Simulation summary

DFT (r2SCAN) run on S at the Σ3 (112)[1-10] symmetric tilt grain boundary in fcc Rh, substituting for Rh 1.4 Å from the boundary plane, one solute atom per 0.71 nm² (remark: this method missed its lab check) finished: solute segregation energy, referenced to a substitutional site in bulk Rh (negative values favour segregation) = -0.58 eV